Calculated properties

Within optB88-vdW//rev-vdW-DF2, *Al(C2H5)F2 → *Al(C2H5)F + *F on the Al/Ru-terminated RuAl(110) facet (remark: this method puts whole depositions too far uphill) is found to have a reaction energy (each species adsorbed separately) of 0.57 eV.

Within HSE, the vacancy-La pair (VO–LaHf) in ordered Hf0.5Zr0.5O2 (Pc) (polar orthorhombic phase, Hf and Zr in alternate (001) planes, charge 0, spin 1/2, on the O site with 2 Hf and 1 Zr at a mean 2.11 Å, about C1 symmetry, nucleus: Zr with 6 O at 2.04 to 2.23 Å, with the most spin) is found to have a net f spin on the atom (in its PAW sphere) of 0.001 electrons.

the reaction CoCp2* → Co(cyclo[CCHCHCHCH])(Cp)* + H* on Co/Si-terminated CoSi(100) precovered with 6.4 Cl per nm² (simulation cell of 1.56 nm² in the surface plane) was studied in r2SCAN+rVV10//rev-vdW-DF2 (remark: the same calculation in rev-vdW-DF2 missed its lab check on clean surfaces' barriers; includes a transfer of charge that depends on the cell, and is probably overstated; the slab's lower magnetic state isn't used), where its activation barrier from the adsorbed reactant equals 0.78 eV.

Au on N's site in TaN (P-6m2) was studied in optB86b-vdW on r2SCAN geometries (remark: not checked against measurements; may not be converged with the cell's size), where its solution energy (against bulk Au and N2) equals 11.81 eV.

Within GGA-PBEsol, the band of the Ge-O stretch of OH bonded to Ge (one mode per cell) at the reacting site before the step Ge-O-H* + HfCl4 → Ge-O-HfCl3* + HCl (earlier: GeCl4 binds at O-H and loses Cl as HCl, then H2O replaces the grafted group's Cl with OH, releasing HCl (three times)) on α-cristobalite SiO2(101) surface with 4.9 single silanol groups per nm² (lateral cell size 1.6 nm²) is found to have a mean length of the stretching bonds of 1.764 Å.

An O atom (bonded to 2 Si at 1.65 Å with an angle of 143°; 1.7 Å from the defect's centre; at the interface) at a Si dangling bond (backed by two Si and one O) (charge 0; spin moment 1 μB; 0.6 Å into the Si from the interface) in a stack of HfSiO4/Si(001) was studied in r2SCAN ΔSCF on HSE06 geometries (remark: atoms' shifts narrowly missed their lab check; one small model of the interface; the mean of any spin-split line), where its core-level O 1s binding-energy shift (relative to the mean line inside the amorphous HfSiO4 without the defect) equals -0.38 eV.

A surface Hf atom (bonded to 4 O and 2 F, and to F of the adsorbate; 1.1 Å below the adsorbate-free surface's top heavy atom; one of 2 alike) beside reacted SiF4 (split into F3Si (on Hf and O) and F (on Hf)) on fluorinated m-HfO2(001) with 7.6 bridging F/nm² (coverage = 0.95/nm2) was studied in HSE06 ΔSCF on r2SCAN+rVV10 geometries (remark: its lab check passed, but had no case like this; one of several forms of this termination; the surface is metastable, as it has a lower form; other products may be lower; less sure for a transition metal in a compound), where its core-level Hf 4f7/2 binding-energy shift (relative to the substrate's own line) equals 0.27 eV.

Within HISS, interstitial H near the interface of GeO2 on Ge(001) (0.3 Å into the amorphous GeO2 from interface 2, bonded to 1 O at charge +1, bonded to 1 Ge at charge -1) (remark: one site in one model; its rebonding leaves an atom further out short of a bond; the same calculation in HSE06 missed its lab check) is found to have an effective correlation energy U (charge 0) of -0.98 eV.

Ni on Ba's site in rhombohedral BaTiO3 (R3m) was studied in HSE (remark: this method missed its lab check), where its highest stable charge equals 2 e.

Within HISS, the C-Cl pair (C_{i}–Cl_{C}) in 4H-SiC (at the h site of C, total magnetic moment 0 μ_B for q = +1 and 1 μ_B for q = 0, metastable configuration for q = +1) (remark: it has rearranged away from the named sites; this method missed its lab check) is found to have a transition level above valence band (+1/0) of 2.71 eV and a transition level below conduction band (+1/0) of 0.97 eV.

Within optB88-vdW//rev-vdW-DF2, the reaction SiH2Br2* → SiH2Br* + Br* on Si-terminated ZrSi2(021) (axes c < a < b) (remark: not checked against measurements) is found to have a reaction energy (each species adsorbed separately) of -1.62 eV.

Within LAK on r2SCAN geometries, an O atom (bonded to 2 In and 2 Zn; 3.54 Å from the defect) at interstitial H (charge +1; as a hydroxyl; nearest metals In at 2.4 Å, Zn at 2.4 Å, Zn at 2.5 Å, Zn at 2.6 Å and Zn at 2.7 Å) in amorphous In-Ga-Zn-O (In:Ga:Zn = 2:1:3) (remark: such values missed their lab check; a learned potential made the glass) is found to have a quadrupole coupling C_Q of ¹⁷O of -2.29 MHz.

a C dangling bond (backed by three Si) with added OH near the interface of Al2O3 on 4H-SiC(0001) (1.0 Å into the 4H-SiC from its (000-1) carbon-face interface with Al2O3 (interface 2)) was studied in r²SCAN (remark: one site in one model; the site was built around H, so may be tight; a lower structure may be missing; includes a wider rearrangement of the stack; involves a charge that breaks a bond of the interface's own; its depth differs with its charge; not checked against measurements), where its binding energy (positive if bound) relative to a free OH radical (charge -1 before and after) equals 3.22 eV and its binding energy (positive if bound) relative to a free OH radical (Fermi level at mid-gap of 4H-SiC) equals 4.75 eV.

The band of the C-C stretch of CH3 bonded to C (mixed with the skeletal bend at SiH2 bonded to N and O; bend of OH bonded to Ga and In; the 3rd highest in wavenumber of 3 such; one mode per cell) at the reacting site before the step O-H* + O-SiH2(NHtBu)* → (O)2SiH2* + tBuNH2 (earlier: SiH2(NHtBu)2 binds at O-H and loses NHtBu as tBuNH2) on OH-terminated amorphous InGaZnO4 (6.9 OH nm⁻²) (lateral cell size 1.2 nm²) was studied in rev-vdW-DF2 (remark: such values missed their lab check in r2SCAN+rVV10; one small patch, and a learned potential made the glass), where its harmonic wavenumber equals 724 cm-1.

Within DD-PBE0, Ge self-diffusion along the Σ9 (221)[1-10] symmetric tilt grain boundary in diamond-cubic Ge (charge state 0) (remark: not checked against measurements) is found to have a migration barrier of the Ge vacancy (along [1-10]) of 0.27 eV and a migration barrier of the Ge self-interstitial (along [11-4]) of 0.96 eV.

a Si vacancy near the 4H-SiC/nitrided SiO2 interface, polar faces (5.8 Å into the 4H-SiC from interface 1, the Si face, (0001), of 4H-SiC against nitrided SiO2, at a site bonded to 4 C) was studied in TASK (remark: one site in one model; shallow levels aren't counted; the defect moves or rebonds away from this site; includes a wider rearrangement of the stack), where its stable charge with the Fermi level at the VBM of 4H-SiC equals 2 e and its stable charge with the Fermi level at the CBM of 4H-SiC equals -3 e.

Within HSE, N on O's site next to Y on Ti's site in anatase TiO2 (I41/amd) (charge +1, spin 1/2, about Cs symmetry, nucleus: N with 1 O at 1.34 Å, 2 Ti at 1.98 to 2.13 Å and 1 Y at 2.42 Å, part of the defect and with the most spin) is found to have an isotropic ¹⁴N hyperfine coupling a of 25.5 MHz, an axial ¹⁴N hyperfine coupling b (A∥ = a + 2b) of 35.3 MHz, a net spin on the atom (in its Voronoi cell) of 0.679 electrons, a net s spin on the atom (in its PAW sphere) of 0.017 electrons and a net p spin on the atom (in its PAW sphere) of 0.451 electrons.

Within HSE, interstitial O near the interface of Al2O3 on cation-terminated In0.5Ga0.5As(001) (6.0 Å into the In0.5Ga0.5As from interface 2, the lower cation-terminated (001) face of In0.5Ga0.5As against Al2O3, bonded to 1 As + 1 Ga + 1 In at charge +2, bonded to 2 Ga + 2 In at charge -2) (remark: one site in one model; its depth differs with its charge) is found to have a net spin moment (charge state +2) of 0.00 μB, a length of the O atom's shortest bond, to As (charge state +2) of 1.823 Å and an intrinsic atomic orbital (IAO) charge of the O atom (charge state +2) of -0.76 e.

The removal of one surface atom as SiS(g) on S/Si(100), coverage 13.5 S nm⁻², adsorbed on the clean p(2×2) buckled-dimer reconstruction (lateral cell area of 1.18 nm²) was studied in HSE06//r2SCAN+rVV10 (remark: not checked against measurements; a rebuilt layer, which a real surface needn't reach; an upper bound), where its removal energy (at the easiest site found, with any ligands taken from the surface) equals 4.63 eV.

the reaction SiH4* → SiH3* + H* on Ru(10-15) precovered with 1.8 acac per nm² (1.69 nm² cell, acac: acetylacetonate) was studied in RPBE//rev-vdW-DF2 (remark: an adsorbed state may be short-lived; it may split as it lands), where its activation barrier from the adsorbed reactant equals 0.00 eV.

one nitrogen atom introduced into the amorphous Ti35Si22N43 structure (in one cell, at the highest saddle of the easiest endless path, with nearby atoms Si 1.71, Ti 1.92, Ti 2.15 Å away) was studied in r²SCAN (remark: a learned potential made the glass), where its imaginary vibrational frequency of N in the fixed host (lowest of three modes) equals 278 cm⁻¹, its vibrational frequency of N in the fixed host (middle of three modes) equals 389 cm⁻¹ and its vibrational frequency of N in the fixed host (highest of three modes) equals 848 cm⁻¹.

An O atom (bonded to 1 In and 2 Ga; 2.71 Å from the defect) at an O vacancy (charge +2; the missing O was bonded to 1 In and 2 Ga; nearest metals Ga at 2.6 Å, In at 2.6 Å, Ga at 2.8 Å, Ga at 3.0 Å and Ga at 3.2 Å) in amorphous In-Ga-Zn oxide (In:Ga:Zn = 1:4:1) was studied in LAK on r2SCAN geometries (remark: such values missed their lab check; a learned potential made the glass), where its quadrupole coupling C_Q of ¹⁷O equals 5.40 MHz.

Within r2SCAN on HSE06 geometries, Cr on La's site in hexagonal La2O3 (P-3m1) (charge -2, spin 5/2, about C1 symmetry, nucleus: O with 4 La at 2.33 to 2.65 Å, 2.89 Å from the atom with the most spin) (remark: this charge is never the stable one; the ground state is unsure) is found to have a quadrupole coupling eQVzz/h of ¹⁷O of -1.78 MHz and a net spin on the atom (in its Voronoi cell) of 0.065 electrons.

Within HSE, Er substituting for Sb (ErSb) in rhombohedral Sb2Te3 (R-3m) is found to have a distance from the Er atom to its nearest neighbour, Te (charge 0) of 3.04 Å and a displacement of the Er atom from the lattice site (charge 0) of 0.13 Å.

Within r²SCAN, H at an interstitial site (H_{i}) in alpha-quartz GeO2 (P3121) (spin state with total moment 1 μB for defect charge 0 and 0 μB for defect charge -1) (remark: one charge is never the lowest (negative U); one vibration describes it poorly; from an extrapolated curve; such barriers missed their lab check, and real ones can be far lower) is found to have a Marcus capture barrier (electron capture at charge 0) of 0.20 eV, a classical capture barrier from the configuration-coordinate curves (hole capture at charge -1) of 0.38 eV and a Marcus capture barrier (hole capture at charge -1) of 0.32 eV.

The removal of one surface atom as H2O(g) on rutile-type SnO2(110) slab with 2.3 HBr per nm² adsorbed on its originally bare surface (lateral cell area of 1.29 nm²) was studied in r2SCAN+rVV10 (remark: not checked against measurements; an upper bound; sensitive to the slab's thickness), where its removal energy (at the easiest site found, with any ligands taken from the surface) equals 3.82 eV.

Within HSE, Cd substituting for B (CdB) in cubic BAs (remark: not converged with the cell's size; not checked against measurements) is found to have a zero phonon line (electron capture at charge 0) of 1.33 eV, a relaxation energy (electron capture at charge 0) of 0.15 eV, a mean phonon energy (electron capture at charge 0) of 65 meV, a lower bound on the Huang Rhys factor (electron capture at charge 0) of 2.3, a classical barrier to nonradiative capture (electron capture at charge 0) of 2.27 eV and an emission peak if radiative (electron capture at charge 0) of 1.18 eV.

the aqueous cleavage of the Ti-O bond of Ti(OSiH3)2(OH)-OSiH3 (a cluster model of a silicate of Ti) by H3PO4 (3 further explicit waters, etchant at 1 mol/L, a path on which the metal first binds the new group) was studied in PBE0-D3(BJ)/SMD//B3LYP-D4 (remark: this method missed its lab check; no saddle was found, so a constrained structure stands in for it; includes the metal's uptake of water; the metal may hold too few waters; forms with a further bridge, which can be much lower, were left out), where its Gibbs energy of the third transition state relative to the separated reactants (Ti-O breaks, 25 °C) equals 15.0 kJ/mol.

Within binary-encounter-Bethe (BEB) theory on Hartree-Fock orbitals with an ωB97M-V threshold, gaseous GaMe3 (name: trimethylgallium (TMGa)) (remark: this method missed its lab check) is found to have a peak total electron-impact ionization cross section of 12.4 Å².

the breaking of the W-O bond in a cluster model of WO3, WO2(OH)-OWO2OH, by HF with H3O⁺ participation in the aqueous phase (with 3 extra waters treated explicitly, 1 mol L⁻¹ preassembled etchant, metal first coordinates the incoming group) was studied in ωB97M-V/SMD//B3LYP-D4 (remark: this method missed its lab check; no saddle was found, so a constrained structure stands in for it; includes the metal's uptake of water; the metal may hold too few waters; forms with a further bridge, which can be much lower, were left out), where its Gibbs energy of the second transition state relative to the separated reactants (W-O breaks, 25 °C) equals -15.5 kJ/mol.

The reaction AsH3(g) + CH3* → AsH2* + CH4(g) (exchange with a surface group; the molecule's H atom bonds to the surface group's C atom, and the rest of the molecule stays on the surface) at a surface In atom at the trench's edge on otherwise clean InAs(001)-β2(2×4) (a neighbouring As bears H, 2.96 nm² cell) was studied in r2SCAN+rVV10, where its zero-point correction to the activation barrier (from the adsorbed state) equals -0.07 eV, its zero-point correction to the transition-state energy (relative to the separated reactants) equals -0.02 eV, its zero-point correction to the adsorption energy before reaction equals 0.05 eV and its zero-point correction to the reaction energy (from the separated reactants to the separated products) equals 0.08 eV.

the gas-phase formation of Ga(C2H5)(NH2)2 and C2H6 from Ga(C2H5)2(NH2) and NH3 by protonolysis was studied in ωB97X-D3(BJ), where its reaction entropy at 298 K and 1 bar equals 22.1 J/(mol K) and its zero-point contribution to the reaction enthalpy equals 0.8 kJ/mol.